## Ba₁₀MgMn₆O₂₄F₂ [P1]
r2SCAN+U results
nearest neighbours (Mn–O): 1.68 Å
nearest neighbours (Mg–O): 1.86 Å
nearest neighbours (Mg–F): 1.91 Å
nearest neighbours (Ba–O): 2.48 Å
nearest neighbours (Ba–F): 2.69 Å

## La₄Ag₂ZnAl intermetallic [R3̄m]
r²SCAN results
nearest neighbours (La–Zn): 3.23 Å
nearest neighbours (La–Ag): 3.26 Å
nearest neighbours (La–Al): 3.32 Å

## KLi2Cu3As2 [R-3m]
r²SCAN results
nearest neighbours (Cu–As): 2.36 Å
nearest neighbours (Li–As): 2.89 Å
nearest neighbours (K–As): 3.41 Å

## C14H20O4 [P-1]
r2SCAN+rVV10 results
nearest neighbours (H–O): 0.98 Å
nearest neighbours (C–H): 1.09 Å
nearest neighbours (C–O): 1.22 Å
nearest neighbours (C–C): 1.52 Å

## SrCoAuP [P4/nmm]
r²SCAN results
nearest neighbours (Co–P): 2.22 Å
nearest neighbours (Au–Au): 2.72 Å
nearest neighbours (Sr–P): 3.15 Å

## Cs2Tb2HfTe6 [C2/m]
r2SCAN+rVV10 results
nearest neighbours (Hf–Te): 2.91 Å
nearest neighbours (Tb–Te): 3.08 Å
nearest neighbours (Cs–Te): 3.76 Å

## C8H12Cd2O11 [P-1]
r2SCAN+rVV10 results
nearest neighbours (H–O): 0.97 Å
nearest neighbours (H–C): 1.09 Å
nearest neighbours (C–O): 1.25 Å
nearest neighbours (Cd–O): 2.20 Å

## Zr5Ge2As2 [Cmce]
r²SCAN results
nearest neighbours (Ge–Ge): 2.66 Å
nearest neighbours (Zr–As): 2.75 Å